DFT results

[r2SCAN] InGaZnO4 (amorphous, quench rate = 270 K/ps), H atom (neighbours Zn at 1.63 Å (which has 3 O), Zn at 1.68 Å (4 O); nearest O at 2.56 and 2.79 Å) at an O vacancy holding one H (charge 0; as H on metal; the missing O was bonded to 2 In and 2 Zn; nearest metals Zn at 1.7 Å, Zn at 1.8 Å, Ga at 2.7 Å, In at 2.7 Å and Ga at 3.3 Å) (remark: a learned potential made the glass; it may ionize in a larger cell; this form is never the stable one in HSE06): net s spin on the atom (in its PAW sphere) = 0.003 electrons